Simulation summary

NbRh4Pt4 [No. 139] by r²SCAN -> field gradient Vzz (Rh) -0.78 ×10²¹ V/m²
PdVS2 [R-3m] by r²SCAN (remark: The state that began with all its spins parallel has lost its moments, and lies 14 meV per spin above this order in r2SCAN, which is far less than parallel spins do in the model. So its spins don't follow the model, and none of these values can be relied on) -> Curie Weiss temperature -433 K
BiOs2O6 [No. 15] by r²SCAN -> quadrupole coupling size (Os) 354 MHz, highest NQR line (Os) 193 MHz
Ba4PS2 [No. 63] by HSE -> computed least direct gap 0.30 eV
KFe3Cl8 [C2/m] by r²SCAN -> spin wave stiffness 112 meV Å², exchange stiffness 0.72 pJ/m
HgMnIO6 [C2] by r²SCAN -> field gradient Vzz (Hg) 8.62 ×10²¹ V/m², field gradient's asymmetry (Hg) 0.63, quadrupole coupling size (Hg) 80.7 MHz, highest NQR line (Hg) 42.9 MHz, field gradient's asymmetry (Mn) 0.60
FeRh5Cu2 [No. 139] by r2SCAN+SOC -> magnetic anisotropy constant 0.23 MJ/m³, magnetic anisotropy energy 0.15 meV per magnetic atom
GaPO3S [No. 1], temperature: 600 K by r²SCAN -> lattice thermal conductivity (a) 3.5 W/(m K), lattice thermal conductivity (b) 4.0 W/(m K), lattice thermal conductivity (c) 4.7 W/(m K)
Zr4Fe4Si7 [No. 139] by r2SCAN+SOC -> magnetic anisotropy constant -0.26 MJ/m³, magnetic anisotropy energy -0.089 meV per magnetic atom
Sr3BiN [Pm-3m], interstitial N by HSE -> transition level above valence band (+1/0) 0.49 eV, transition level below conduction band (+1/0) 0.43 eV, transition level above valence band (0/-1) 0.72 eV, transition level below conduction band (0/-1) 0.20 eV
cubic PbS(100)/trirutile MgTa2O6(100) heterojunction by r2SCAN+rVV10 with HSE06 band edges (remark: this method missed its lab check) -> conduction offset (film less substrate) -0.84 eV
C12H8Br2HgN4 [P-1] by r2SCAN+rVV10 -> field gradient Vzz (Hg) -35.3 ×10²¹ V/m², field gradient's asymmetry (Hg) 0.14, quadrupole coupling size (Hg) 330 MHz, highest NQR line (Hg) 166 MHz